Simulation summary

At the r2SCAN+rVV10 level, a wurtzite-phase AlN(0001) layer between two niobium (111) contacts held at the same potential (8 cation planes thick, bcc Nb strained to fit the film, abrupt single-domain model, at the interface that the polarization points toward) (remark: not checked against measurements; an electrode reconstructed; the film reconstructed here) shows an areal density of N(film)–Nb(electrode) contacts of 5.1 per nm², a shortest contact distance between film N and electrode Nb atoms of 2.56 Å, an interatomic distance averaged over N(film)···Nb(electrode) contacts of 2.57 Å, an areal density of Al(film)–Nb(electrode) contacts of 25.7 per nm², a shortest contact distance between film Al and electrode Nb atoms of 2.65 Å and an interatomic distance averaged over Al(film)···Nb(electrode) contacts of 2.90 Å.